r²SCAN predicts that a (101)-oriented surface of Ti4SiBi2 (space group No. 140) (4.4 Å thick layer) has a mean distance to the nearest neighbour of 2.597 Å, a distance between the film's outermost nuclei of 3.746 Å and a shortest distance between two atoms of 2.415 Å.

r²SCAN gives a (11-20)-oriented surface of CuInS2 (copper indium disulfide) (space group No. 160) (5.8 Å thick layer) a mean distance to the nearest neighbour of 2.298 Å, a distance between the film's outermost nuclei of 4.232 Å and a shortest distance between two atoms of 2.204 Å.

r²SCAN predicts that the (101) surface of MoCo3Al2 (space group P4/mmm) (10.5 Å film) has a mean distance to the nearest neighbour of 2.414 Å, a distance between the film's outermost nuclei of 9.671 Å and a shortest distance between two atoms of 2.364 Å.

r²SCAN gives the (311) surface of L12 Ni3Ge (space group Pm-3m) (4.3 Å film) a mean distance to the nearest neighbour of 2.340 Å, a distance between the film's outermost nuclei of 3.369 Å and a shortest distance between two atoms of 2.316 Å.

r²SCAN predicts that a (100)-oriented surface of CuGa2AsTe2 (space group No. 119) (10.4 Å thick layer) has a mean distance to the nearest neighbour of 2.498 Å, a distance between the film's outermost nuclei of 8.894 Å and a shortest distance between two atoms of 2.379 Å.

r²SCAN gives a (100)-oriented surface of Ti2Co3Al (space group No. 65) (8.2 Å thick layer) (remark: doubtful) a mean distance to the nearest neighbour of 2.466 Å, a distance between the film's outermost nuclei of 6.331 Å and a shortest distance between two atoms of 2.422 Å.

GGA-PBEsol gives a (100) surface slab of Rb2CdF2Cl2 (slab thickness of about 9 Å, indexed in the ordered cell, Cd atoms nearest the surface replaced with Zn) a mean distance to the nearest neighbour of 2.400 Å, a height between the outermost atoms of 7.089 Å and a distance from a replaced site to the nearest atom of the rest of the film of 2.034 Å.

r²SCAN predicts that the (0001) surface of CoAl3 (space group P63/mmc) (7.5 Å film) has a mean distance to the nearest neighbour of 2.429 Å, a distance between the film's outermost nuclei of 6.168 Å and a shortest distance between two atoms of 2.379 Å.

GGA-PBEsol gives a (10-10)-oriented surface of Fe6Co5Ni (space group No. 164) (6.9 Å thick layer) a mean distance to the nearest neighbour of 2.315 Å, a distance between the film's outermost nuclei of 5.507 Å and a shortest distance between two atoms of 2.255 Å.

HSE06+D3 predicts that a 2D sheet of Mo2SSe3 (space group No. 26) (1L) has a mean distance to the nearest neighbour of 2.445 Å, a height between the outermost atoms of 3.358 Å, a lattice constant a of 3.233 Å and a lattice constant b of 5.595 Å.

r²SCAN gives a (100)-oriented surface of ScRhSi3 (space group No. 65) (3.9 Å thick layer) a mean distance to the nearest neighbour of 2.454 Å, a distance between the film's outermost nuclei of 2.809 Å and a shortest distance between two atoms of 2.283 Å.

r2SCAN+D3(BJ) gives a sheet of VSn2Se6 (space group P-31m) (1 layer) a mean distance to the nearest neighbour of 2.555 Å, a height between the outermost atoms of 3.025 Å and a lattice constant a of 6.504 Å.

r2SCAN+D3(BJ) gives a 2D sheet of Hf2ZrSnS8 (space group No. 6) (number of layers: 2) a mean distance to the nearest neighbour of 2.536 Å, a height between the outermost atoms of 8.977 Å and a mean spacing of the layers of 5.938 Å.

r²SCAN gives a (100)-oriented surface of V2MoAu (space group No. 129) (9.2 Å thick layer) a mean distance to the nearest neighbour of 2.548 Å, a distance between the film's outermost nuclei of 8.052 Å and a shortest distance between two atoms of 2.397 Å.

GGA-PBEsol predicts that a (001)-oriented surface of MnSb2 (manganese diantimonide) (space group No. 205) (12.9 Å thick layer) has a mean distance to the nearest neighbour of 2.615 Å, a distance between the film's outermost nuclei of 10.03 Å and a shortest distance between two atoms of 2.544 Å.

r²SCAN predicts that a (111)-oriented surface of Mg2Sc6O (space group No. 225) (20.8 Å thick layer) has a mean distance to the nearest neighbour of 2.439 Å, a distance between the film's outermost nuclei of 18.38 Å and a shortest distance between two atoms of 2.185 Å.

GGA-PBEsol predicts that a (010) film of Fe2CoPt3 (about 11 Å thick ({110} on the underlying tetragonal axes), with Mn for the outermost Fe) has a mean distance to the nearest neighbour of 2.601 Å, a height between the outermost atoms of 9.709 Å and a distance from a replaced site to the nearest atom of the rest of the film of 2.687 Å.

GGA-PBEsol predicts that a (010) surface slab of Ru2Si (~8 Å thick, outermost Ru replaced by Pd) has a mean distance to the nearest neighbour of 2.390 Å, a height between the outermost atoms of 6.158 Å and a distance from a replaced site to the nearest atom of the rest of the film of 2.380 Å.

r²SCAN gives the (100) surface of ThRuSi3 (space group I4mm) (4.2 Å film) a mean distance to the nearest neighbour of 2.532 Å, a distance between the film's outermost nuclei of 2.271 Å and a shortest distance between two atoms of 2.380 Å.

HSE predicts that a (11-20)-oriented surface of Ba2PI (space group No. 166) (7.0 Å thick layer) has a mean distance to the nearest neighbour of 3.181 Å, a distance between the film's outermost nuclei of 4.939 Å and a shortest distance between two atoms of 2.962 Å.

HSE gives a (100)-oriented surface of Zn5STe4 (space group No. 44) (4.2 Å thick layer) a mean distance to the nearest neighbour of 2.458 Å, a distance between the film's outermost nuclei of 3.041 Å and a shortest distance between two atoms of 2.261 Å.

r²SCAN gives a (110)-oriented surface of Au5Zn2 (space group No. 15) (9.1 Å thick layer) a mean distance to the nearest neighbour of 2.620 Å, a distance between the film's outermost nuclei of 7.595 Å and a shortest distance between two atoms of 2.562 Å.

HSE gives a (11-20)-oriented surface of NiAs-type magnesium selenide (11.5 Å thick layer) a mean distance to the nearest neighbour of 2.633 Å, a distance between the film's outermost nuclei of 10.09 Å and a shortest distance between two atoms of 2.583 Å.

GGA-PBEsol gives the (100) surface of UOS (space group P4/nmm) (9.4 Å film) a mean distance to the nearest neighbour of 2.386 Å, a distance between the film's outermost nuclei of 8.794 Å and a shortest distance between two atoms of 2.108 Å.